First-principles data

With HSE06, we obtain for a (11-20)-oriented surface of Sr<sub>2</sub>ScBiO<sub>6</sub> (strontium scandium bismuth oxide) [R-3] (5.8 Å film) a surface energy of 1.01 J/m².

Calculations on the (010) surface of BaYCuSe3 [P21/m] (8.2 Å film) with HSE06 yield a computed band gap of 2.62 eV.

With HSE06, we obtain for the neutral tin vacancy (V<sub>Sn</sub>) (site 3 of 3) in ordered Sn<sub>0.1875</sub>Ge<sub>0.4375</sub>Si<sub>0.375</sub> [Cm] (32-atom cell) a density of states within about 0.4 eV of the Fermi level of 0.102 states/eV per atom.

With r2SCAN, we obtain for Ca<sub>3</sub>InO (calcium indium oxide) [P6<sub>3</sub>/mmc] a density of states within about 0.2 eV of the Fermi level of 0.718 states/eV per atom.

Calculations on Ni2AgAl3 [P3m1] with HSE06 (remark: doubtful: it includes the strain energy of another functional's geometry) yield a formation energy of -0.19 eV per atom.

Calculations on a (111)-oriented surface of TaH<sub>2</sub> (tantalum hydride) [Fm-3m] (10.4 Å film) with r2SCAN yield a distance between the film's outermost nuclei of 9.329 Å and a shortest distance between two atoms of 1.871 Å.

With LDA, we obtain for an intermetallic BaMgZnGa<sub>2</sub>(100) slab [I-4m2] (4.5 Å film) a work function of 2.20 eV.

Calculations on the neutral cesium vacancy (V<sub>Cs</sub>) in CsLiMgS<sub>2</sub> (cesium lithium magnesium sulfide) [C2/m] (30-atom cell) with HSE06 yield a computed widest gap near the Fermi level of 4.042 eV, a computed gap between filled and empty levels of 0.097 eV, a net spin moment of the cell of 1 μB and a largest spin moment on one atom of 0.142 μB.

With r²SCAN+D4, we obtain for an ordered Ga<sub>0.2</sub>Al<sub>0.8</sub>N(110) slab [I4/m] (13.7 Å film) a surface energy of 2.63 J/m².

With PBEsol, we obtain for a neutral Ni-on-Co antisite in CoNi6Sb [P4/mmm] (32-atom cell) a mean outward shift of the defect site's first shell of neighbours of 0.008 Å and a largest shift of a host atom of 0.012 Å.

Calculations on the (010) surface of OsBiSe [P21/c] (9.6 Å film) with HISS yield a work function of 4.58 eV.

With HSE06, we obtain for the neutral rubidium vacancy (V<sub>Rb</sub>) in Rb<sub>3</sub>NbSeTe<sub>3</sub> [R3m] (32-atom cell, from the pure elements) (remark: doubtful: it includes the strain energy of another functional's geometry) a formation energy of 3.21 eV.

Calculations on Ta<sub>2</sub>NbSe<sub>3</sub> (tantalum niobium selenide) [R32] with PBEsol+DMFT yield a largest lasting moment of a d shell in the paramagnet of 0.171 μB, a largest instantaneous moment of a d shell of 1.761 μB and a mass enhancement of the quasiparticles of 1.061.

Calculations on a neutral Zr-on-In antisite in Zr4InC2S [P-6m2] (32-atom cell, from the pure elements) with PBEsol yield a formation energy of 1.47 eV.

Calculations on Ti<sub>2</sub>VGe<sub>2</sub> (titanium vanadium germanide) [P4/mbm] with r²SCAN+D3(BJ)-ATM yield a computed band gap of 0.00 eV.

With rev-vdW-DF2, we obtain for an intermetallic BaPtIn<sub>3</sub>(100) slab [I4mm] (9.5 Å film) (remark: doubtful: it includes the strain energy of another functional's geometry) a surface energy of 0.76 J/m².

Calculations on the (100) surface of NbRuAu [Cmcm] (9.2 Å film) with r²SCAN+SOC yield a work function of 4.15 eV.

With PET-MAD-S 1.6 (machine-learned potential), we obtain for SnTe<sub>2</sub> (tin telluride) [Pa-3] a formation energy of -0.12 eV per atom.

Calculations on CsRbCd<sub>2</sub>SbAs [Imm2] with MACE-MPA-0 (machine-learned potential) yield a bulk modulus of 17 GPa.

With r2SCAN, we obtain for Ca6VS7O [I4mm] (remark: doubtful: it includes the strain energy of another functional's geometry) a formation energy of -2.22 eV per atom.

With PET-OMAD-S (machine-learned potential), we obtain for a scandium substitutional on molybdenum (Sc<sub>Mo</sub>) (next to 5 Se and 1 Te) in NbMo<sub>3</sub>Se<sub>7</sub>Te [P1] (1 in 6) (remark: doubtful: it includes the strain energy of another functional's geometry) a substitution energy of -0.57 eV.

Calculations on tetragonal perovskite SrHfO<sub>3</sub> with r2SCAN yield a volume of 13.6 Å³ per atom.

Calculations on the neutral scandium vacancy (V<sub>Sc</sub>) (next to 1 Ni, 6 Sc and 7 Zn) in intermetallic Sc<sub>6</sub>NiZn<sub>5</sub> [Cmmm] (36-atom cell, from the pure elements) with r²SCAN+rVV10 (remark: doubtful: it includes the strain energy of another functional's geometry) yield a formation energy of 2.53 eV.

Calculations on intermetallic NiSn<sub>2</sub> [Fm-3m] with SevenNet-l3i5 (machine-learned potential) yield a shear modulus (Hill average) of 17.93 GPa, a Young's modulus (Hill average) of 49.87 GPa, an elastic constant C11 of 117.4 GPa, an elastic constant C12 of 55.64 GPa, an elastic constant C44 of 12.26 GPa and a Poisson's ratio (Hill average) of 0.391.

With r²SCAN-L, we obtain for a CsBrF<sub>6</sub>(11-20) slab [R-3m] (8.6 Å film) an electron affinity of 4.42 eV.

Calculations on BeCd<sub>2</sub>Zn<sub>5</sub>Te<sub>8</sub> (beryllium cadmium zinc telluride) [R3m] with r²SCAN+rVV10 yield a computed widest gap near the Fermi level of 1.506 eV and a computed gap between filled and empty levels of 1.506 eV.

With LDA, we obtain for Y<sub>6</sub>SiTe<sub>3</sub>Se<sub>2</sub> [C2/m] a density of states within about 0.4 eV of the Fermi level of 0.413 states/eV per atom.

With vdW-DF2, we obtain for the (11-20) surface of La2PdNiSb2 [P-6m2] (6.7 Å film) a computed smallest direct gap of 0.188 eV.

With HSE06, we obtain for a MgY<sub>3</sub>Pd<sub>2</sub>CuAl<sub>2</sub>(110) slab [Amm2] (3.8 Å film) a density of states within about 0.2 eV of the Fermi level of 0.462 states/eV per atom.

With r2SCAN, we obtain for Sr<sub>2</sub>ZrAlO<sub>6</sub> (strontium zirconium aluminum oxide) [Fm-3m] a density of states within about 0.4 eV of the Fermi level of 0.470 states/eV per atom.

With r2SCAN, we obtain for BaCrS<sub>3</sub> (barium chromium sulfide) [P6<sub>3</sub>/mmc] a density of states within about 0.4 eV of the Fermi level of 0.662 states/eV per atom, a spin polarisation near the Fermi level of 63.82 % and a largest spin moment on one atom of 2.225 μB.

Calculations on the (110) surface of Sr3CaS4 [P4/mmm] (11.8 Å film) with HSE06 yield a computed smallest direct gap of 3.522 eV.